Calculated properties

## amorphous InGaZnO4 quenched at 270 K/ps, Zn atom (bonded to 5 O; 3.91 Å from the defect) at interstitial H (charge -1; as H on metal; nearest metals Ga at 1.7 Å, Zn at 1.8 Å, Zn at 2.6 Å, In at 3.0 Å and Ga at 3.1 Å)
HSE06 on r2SCAN geometries results
remark: such values missed their lab check; a learned potential made the glass; usually not the lowest form at this charge
⁶⁷Zn NMR quadrupolar coupling parameter C_Q: 26.0 MHz

## non-crystalline In–Ga–Zn oxide with [In]:[Ga]:[Zn] = 1:3:6, Zn atom (bonded to 3 O at 1.86 to 2.01 Å), defect-free, quenched sample 1
r²SCAN results
remark: such values missed their lab check; a learned potential made the glass
⁶⁷Zn NMR quadrupolar coupling parameter C_Q: 45.1 MHz
η (EFG): 0.59

## amorphous In-Ga-Zn oxide (In:Ga:Zn = 1:1:4), Zn atom (with a share of the trapped electrons; neighbours O at 1.99, 1.99 and 2.01 Å; nearest metal Zn at 2.64 Å; 1.71 Å from the defect) at an O vacancy (charge 0; the missing O was bonded to 4 Zn; nearest metals Zn at 1.7 Å, Zn at 1.8 Å, Zn at 2.0 Å, Zn at 2.1 Å and Zn at 2.8 Å)
HSE06 on r2SCAN geometries results
remark: such values missed their lab check; a learned potential made the glass
⁶⁷Zn NMR quadrupolar coupling parameter C_Q: -5.3 MHz
η (EFG): 0.86

## non-crystalline In–Ga–Zn oxide with [In]:[Ga]:[Zn] = 1:1:2, Zn atom (neighbours O at 2.04, 2.05, 2.17, 2.27 and 2.39 Å; H at 1.82 Å; nearest metal In at 3.10 Å; 1.82 Å from the defect) at interstitial H (charge -1; as H on metal; nearest metals Zn at 1.8 Å, In at 1.9 Å, Zn at 2.9 Å, Ga at 3.0 Å and Zn at 3.2 Å)
r²SCAN results
remark: such values missed their lab check; a learned potential made the glass; usually not the lowest form at this charge; the sign means little, as η is near 1
⁶⁷Zn NMR quadrupolar coupling parameter C_Q: -11.4 MHz
η (EFG): 0.90